Simulation summary

tetragonal FeCoGa2 [P4/mmm, No. 123] by DFT-r2SCAN → interband ε_2 averaged over 800–2500 nm 37
CaSc2Ga6 [Immm] by DFT-r2SCAN → interband ε_2 averaged over 800–2500 nm 16
orthorhombic La2Au3Sb [Pmm2, No. 25] by DFT-r2SCAN → interband ε_2 averaged over 800–2500 nm 24
orthorhombic Y3Sc4Rh4 [Immm, No. 71] by DFT-r2SCAN → interband ε_2 averaged over 800–2500 nm 35